{"formula": "V2W5Si8", "sg": "Cmme", "case": "no spin", "xc": "r2SCAN meta-GGA", "volume per atom [A^3/atom]": 13.9}
{"formula": "AgPdNbO₄", "sg": "Ama2", "case": "no spin", "xc": "r2SCAN meta-GGA", "volume per atom [A^3/atom]": 12.6}